Calculated properties

According to DFT-r2SCAN, InGeSb [No. 8] (remark: doubtful: it includes the strain energy of another functional's geometry) has an E_form of 0.1 eV atom⁻¹. According to DFT-HSE06, B5P2AsSb2 [P1] (P1 order with 67% unlike pairs) has a mass per unit volume of 5.076 g cm⁻³ and a nearest-neighbor distance averaged over all atoms of 2.030 Å. At the RPA@r²SCAN level, ScAgIn2 [P4/mmm] (P4/mmm order with 67% unlike pairs) (remark: doubtful: the cells may differ in a second way, such as a distortion that only some of them made, so their differences needn't come from the stated change) shows an energy relative to the ordered Fm-3m structure of -124.6 meV atom⁻¹. At the EAM (force field) level, PdNi4Ag [No. 216] shows a lowest Γ-point phonon frequency excluding acoustic modes (imaginary reported as negative) of 72.61 cm⁻¹. At the DFT-r2SCAN level, ordered Hf0.5Ti2.5Ga2 [No. 83] (on the lattice of HfTi5Si4) shows a near-Fermi-level density of states (DOS, window half-width ≈ 0.2 eV) of 1.161 states/eV per atom. At the GW (G0W0@HSE06) level, W2MoSe6 [No. 187] shows a theoretical E_gap of 1.6 eV. At the DFT-PBEsol level, SrCaMgPAs [No. 36] (+1.2% biaxial strain in the (100) plane) shows an elastic strain energy of 1.748 meV atom⁻¹ and an average in-plane stress (σ_xx + σ_yy)/2 (tensile > 0) of 0.964 GPa. At the PET-OMat-S (machine-learned potential) level, Nb2V2Si4As3P [I4mm] shows an E_form of -0.5 eV atom⁻¹.